Crystal & Case & Functional & Remark & Areal density of contacts from the film's Zn to the electrode's Co [per nm²] & Shortest length of contacts from the film's Zn to the electrode's Co [Å] & Mean length of contacts from the film's Zn to the electrode's Co [Å] \\
\hline
a shorted capacitor of wurtzite ZnO (0001) between Co(0001) electrodes & 8 cation planes thick, hcp Co strained to fit the film, abrupt single-domain model, at the interface that the polarization points toward & r²SCAN+rVV10 & not checked against measurements; an electrode reconstructed & 33.3 & 2.50 & 2.73 \\